1. full-Heusler VRu<sub>2</sub>Si: rev-vdW-DF2 length of lattice vector a 5.908 Å